DFT-PBE predicts that Rh₂CdGe₃ (Fmm2) has a calculated band gap of 0.00 eV. HSE06@PBE gives a slab model of the (101) surface of PtS (thickness: approx. 9 Å) a calculated band gap of 1.22 eV.